Calculated properties

cubic BaF2 in No. 225, CaF2-type, under uniaxial tensile stress along [111] by HSE06 on r2SCAN geometries (remark: the same calculation in r2SCAN missed its lab check) → ideal tensile strength (ITS) estimate at the critical strain from r2SCAN 5.14 GPa
Σ5 (210)[001] symmetric tilt boundary in fcc Cu containing interstitial N, one N atom per 0.14 nm² of GB area, tension normal to the GB at 0 K, lateral lattice parameters fixed, 30-site bicrystal, minimum width 3.6 Å, GB spacing 12 Å by DFT-PBEsol (remark: not checked against measurements; a rearranged structure's, as it gave way in part first, so it may depend much on the loading steps; usually a few % past an instability) → theoretical strength σth (maximum normal stress in tension) 17.7 GPa
LiF in Fm-3m, in tension along [100], other stresses relaxed by DFT-r2SCAN (remark: this method missed its lab check; in r2SCAN an instability sets in before the peak) → ideal tensile strength (first maximum of the true stress) 7.70 GPa, σ_ideal/E 0.065
AlN in F-43m, in tension along [100], other stresses relaxed by RPBE (remark: the same calculation in r2SCAN missed its lab check; in r2SCAN an instability sets in before the peak) → ideal tensile strength (first maximum of the true stress) 83.0 GPa